orthorhombic MoZr2O6F2 (Cmm2) / r2SCAN+rVV10 / magnetization M: 0.00 Bohr magnetons per atom
Na2MgF4 (Pbam) / r2SCAN+rVV10 / magnetization M: 0.00 Bohr magnetons per atom
tetragonal AgAcSb2 (I4/mmm) / PBEsol / magnetization M: 0.00 Bohr magnetons per atom
CsNaAu2Te2 (Ibam) / vdW-DF3-opt2 / magnetization M: 0.00 Bohr magnetons per atom
tetragonal SnInSeBr (P4/nmm) / optB86b-vdW / magnetization M: 0.00 Bohr magnetons per atom
LiMgCdIn (F-43m) / PBEsol / magnetization M: 0.00 Bohr magnetons per atom
BaRh2 (Fd-3m) / PBEsol / magnetization M: 0.00 Bohr magnetons per atom
tetragonal Al4Zn6Au5Li5 (I4) / r2SCAN / magnetization M: 0.00 Bohr magnetons per atom
rhombohedral NbLaSr2O6 (R3) / r2SCAN / magnetization M: 0.00 Bohr magnetons per atom
orthorhombic GaLi3GeO5 (Pna21) / r2SCAN / magnetization M: 0.00 Bohr magnetons per atom
rhombohedral Th2La (R-3m) / r2SCAN / magnetization M: 0.00 Bohr magnetons per atom
hexagonal AuPtBa2Sb2 (P-6m2) / r2SCAN+rVV10 / magnetization M: 0.00 Bohr magnetons per atom
orthorhombic AuSrN (Pnma) / r2SCAN+rVV10 / magnetization M: 0.00 Bohr magnetons per atom
rhombohedral Ag3KRb2As2 (R-3m) / r2SCAN+rVV10 / magnetization M: 0.00 Bohr magnetons per atom
orthorhombic lithium titanium silicate (Pmn21) / r2SCAN / magnetization M: 0.00 Bohr magnetons per atom
orthorhombic GaNiBa2 (Cmcm) / r2SCAN / magnetization M: 0.02 Bohr magnetons per atom